First-principles data

A Sb(Sn) center in Sn2GeSe6 (P-3m1) (site fraction 1/8) was studied in r2SCAN+D3(BJ), where its length of lattice vector a equals 3.752 Å, its c equals 18.59 Å, its ⟨d_NN⟩ (dopant site, 6-fold coordination) equals 2.729 Å and its relative variation of the volume per atom equals 0.277 %.

A Mg(Ga) center in Ga2PtLi (Fm-3m) (site fraction 1/16) was studied in PBEsol, where its length of lattice vector a equals 6.114 Å, its ⟨d_NN⟩ (dopant site, 8-fold coordination) equals 2.702 Å and its relative variation of the volume per atom equals 0.751 %.

Within PBE, a Cd(Al) center (4-fold site) in Al6TiPt2 (C2/m) (site fraction 1/24) is found to have a length of lattice vector a of 5.819 Å, a cell length b of 5.835 Å, a c of 10.38 Å, a ⟨d_NN⟩ (dopant site, 4-fold coordination) of 2.705 Å and a relative variation of the volume per atom of 1.014 %.

WSnTe4 (P-6m2) was studied in rev-vdW-DF2, where its length of lattice vector a equals 3.591 Å and its c equals 15.00 Å.

Within PBEsol, AlLiBr4 (Cmmm) is found to have a length of lattice vector a of 8.410 Å, a cell length b of 9.593 Å, a c of 3.740 Å, a calculated density of 3.891 g/cm³, a nearest-neighbor distance averaged over all atoms of 2.507 Å and a minimum interatomic distance of 2.466 Å.

An As(S) center in CuLaOS (P4/nmm) (25% As doping) was studied in PBE, where its length of lattice vector a equals 4.015 Å, its c equals 8.673 Å, its ⟨d_NN⟩ (dopant site, 4-fold coordination) equals 2.450 Å and its relative variation of the volume per atom equals 2.347 %.

ordered Cd0.5Zn0.5Se0.5Te0.5 (P3m1) was studied in PBEsol, where its length of lattice vector a equals 4.264 Å, its c equals 7.132 Å, its calculated density equals 5.684 g/cm³, its nearest-neighbor distance averaged over all atoms equals 2.587 Å and its minimum interatomic distance equals 2.551 Å.

Within PBEsol, a sheet of HfZrO4 is found to have a length of lattice vector a of 3.228 Å, a cell length b of 5.593 Å, a nearest-neighbor distance averaged over all atoms of 2.089 Å, a separation of the outermost nuclei along the surface normal of 1.919 Å and an average nearest-neighbor distance around Hf (CN = 6) of 2.088 Å.

Within PBE+D3(BJ), WTaS2Se2 (P3m1) is found to have a length of lattice vector a of 3.289 Å and a c of 12.38 Å.

An As(Si) center in MnP-type PtSi (site fraction 1/16) was studied in r2SCAN, where its length of lattice vector a equals 5.652 Å, its cell length b equals 3.622 Å, its c equals 5.959 Å, its ⟨d_NN⟩ (dopant site, 8-fold coordination) equals 2.695 Å and its relative variation of the volume per atom equals 1.137 %.

Within PBE+D3(BJ), TaMoS4 (P-6m2) is found to have a length of lattice vector a of 3.228 Å and a c of 11.99 Å.

Within r2SCAN, Cd3SSe2 (I-4m2) is found to have a length of lattice vector a of 4.283 Å, a c of 18.13 Å, a calculated density of 5.265 g/cm³, a nearest-neighbor distance averaged over all atoms of 2.607 Å and a minimum interatomic distance of 2.565 Å.

Within PBE+D3(BJ), TiSSe (P3m1) is found to have a length of lattice vector a of 3.415 Å, a c of 5.739 Å, a calculated density of 4.553 g/cm³, a nearest-neighbor distance averaged over all atoms of 2.449 Å and an average interlayer spacing of 5.739 Å.

Within PBE, a Sb(Ge) center (next to 4 Ge) in Ge3C (P-3m1) (site fraction 1/24) is found to have a length of lattice vector a of 3.690 Å, a c of 12.35 Å, a ⟨d_NN⟩ (dopant site, 4-fold coordination) of 2.567 Å and a relative variation of the volume per atom of 2.398 %.

Within LDA, ordered In0.5Ga0.5As0.5Sb0.5 (R3m) (biaxially strained by +1.5% in the ordered crystal's own (0001) plane) is found to have a length of lattice vector a of 4.332 Å and a c of 20.97 Å.

A Fe(W) center (next to 6 Se) in ordered WS0.5Se1.5 (P3m1) (12.5% Fe doping) was studied in rev-vdW-DF2, where its length of lattice vector a equals 3.271 Å, its c equals 12.85 Å, its ⟨d_NN⟩ (dopant site, 6-fold coordination) equals 2.463 Å and its relative variation of the volume per atom equals -0.397 %.

MnPd2 (Pnma) was studied in r2SCAN, where its length of lattice vector a equals 5.463 Å, its cell length b equals 4.028 Å and its c equals 8.115 Å.

Au3CuNi2Sn2 (Amm2) was studied in PBEsol, where its length of lattice vector a equals 4.114 Å, its cell length b equals 5.666 Å and its c equals 11.15 Å.

Within PBE, GaAlSb2 (Cm) is found to have a length of lattice vector a of 6.264 Å, a cell length b of 5.600 Å, a c of 6.287 Å, a calculated density of 5.908 g/cm³, a nearest-neighbor distance averaged over all atoms of 2.835 Å and a lattice angle β of the conventional cell of 119.9 degrees.

ordered PtGe0.5Si0.5 (Pmc2_1) was studied in PBE, where its length of lattice vector a equals 3.700 Å, its cell length b equals 6.081 Å, its c equals 5.742 Å, its calculated density equals 12.62 g/cm³, its nearest-neighbor distance averaged over all atoms equals 2.450 Å and its minimum interatomic distance equals 2.405 Å.

ordered Ba0.5Sr0.5TiO3 (Amm2) was studied in PBE, where its length of lattice vector a equals 3.960 Å, its cell length b equals 7.925 Å, its c equals 8.214 Å, its calculated density equals 5.368 g/cm³, its nearest-neighbor distance averaged over all atoms equals 2.078 Å and its average nearest-neighbor distance around Ti (CN = 5) equals 1.959 Å.

Sc2AlN3 (I4/mmm) was studied in PBE, where its length of lattice vector a equals 3.125 Å, its c equals 13.07 Å, its calculated density equals 4.135 g/cm³, its nearest-neighbor distance averaged over all atoms equals 2.103 Å and its average nearest-neighbor distance around Al (CN = 6) equals 2.168 Å.

Within LDA, a sheet of NbS2 is found to have a length of lattice vector a of 3.296 Å and a separation of the outermost nuclei along the surface normal of 3.066 Å.

Ti substituting for Sc (site 1 of 2) in ScAuSi (P-6m2) (25% Ti) was studied in r2SCAN, where its length of lattice vector a equals 4.218 Å, its c equals 6.715 Å, its ⟨d_NN⟩ (dopant site, 14-fold coordination) equals 2.948 Å and its relative variation of the volume per atom equals -2.608 %.